## MoRuP2 (space group P63/mmc)
r2SCAN meta-GGA results
plasma frequency: 2.76 eV
rms Fermi velocity: 3.22 ×10⁵ m/s
resistivity times mean free path: 23.9 ×10⁻¹⁶ Ω m²
lowest plasma frequency: 2.49 eV
highest plasma frequency: 2.88 eV
resistivity times mean free path along best axis: 22.0 ×10⁻¹⁶ Ω m²

## InMg$_{2}$Pt$_{3}$Y$_{3}$ (space group Amm2, #38)
r2SCAN meta-GGA results
plasma frequency: 3.54 eV
rms Fermi velocity: 3.90 ×10⁵ m/s
resistivity times mean free path: 16.7 ×10⁻¹⁶ Ω m²
lowest plasma frequency: 2.43 eV
highest plasma frequency: 4.88 eV
resistivity times mean free path along best axis: 9.41 ×10⁻¹⁶ Ω m²

## AuGa$_{3}$La (space group I-4m2, #119)
r2SCAN meta-GGA results
plasma frequency: 4.58 eV
rms Fermi velocity: 7.70 ×10⁵ m/s
resistivity times mean free path: 19.0 ×10⁻¹⁶ Ω m²
lowest plasma frequency: 3.77 eV
highest plasma frequency: 4.94 eV
resistivity times mean free path along best axis: 17.8 ×10⁻¹⁶ Ω m²

## BiMg$_{5}$Sb$_{2}$ (space group Immm, #71)
r2SCAN+rVV10 results
plasma frequency: 2.97 eV
rms Fermi velocity: 6.31 ×10⁵ m/s
resistivity times mean free path: 36.8 ×10⁻¹⁶ Ω m²
lowest plasma frequency: 2.62 eV
highest plasma frequency: 3.37 eV
resistivity times mean free path along best axis: 27.0 ×10⁻¹⁶ Ω m²